| compound | space group | system | method | density of states within about 0.2 eV of the Fermi level [states/eV per atom] |
|---|---|---|---|---|
| YB<sub>4</sub>(101) surface | No. 127 | 5.2 Å thick film | optB88-vdW | 0.296 |
| CoCuSn<sub>6</sub>(10-10) surface | No. 148 | 8.8 Å thick film | DFT-PBEsol | 0.525 |